Simulation summary

Formula; Space group; Theory; Remark; Mixing enthalpy with respect to P2/c LuTaO4 and P2/c LuNbO4 [meV per atom]
Lu2 Nb1 O8 Ta1; #3; DFT-PBEsol; doubtful: it includes the strain energy of another functional's geometry; 9.494